crystal & functional & remark & bulk static dielectric constant of the film material along the film normal & surface-normal component of the film material's bulk electronic dielectric tensor \\
\hline
P42/nmc ZrO2(100), distorted by relaxation, on Pm-3m RuAl(110) & r2SCAN+rVV10 & this method missed its lab check & 65.0 & 5.29 \\
I-42m Zr3GeO8(101) on P-6m2 WN(0001) & r2SCAN+rVV10 & this method missed its lab check & 24.4 & 4.86 \\
Fd-3m C(111) on P-6m2 WN(0001) & r2SCAN+rVV10 & this method missed its lab check & 5.79 & 5.79 \\
α-Al(111) covered by tetragonal ZrO$_2$(101) & r2SCAN+rVV10 & this method missed its lab check & 49.9 & 5.11 \\
fcc Au(111) covered by orthorhombic Si$_2$N$_2$O(010) & r2SCAN+rVV10 & this method missed its lab check & 6.12 & 3.27 \\
P-3m1 La2O3(0001) on monolayer WSe2 & r2SCAN+rVV10 & this method missed its lab check & 24.9 & 4.42 \\
bcc Nb(100) covered by rhombohedral Ga$_2$O$_3$(01$\bar{1}$2) & r2SCAN+rVV10 & this method missed its lab check & 13.9 & 4.04 \\
cubic Ir(111) covered by tetragonal HfO$_2$(101) & r2SCAN+rVV10 & this method missed its lab check & 66.3 & 4.78 \\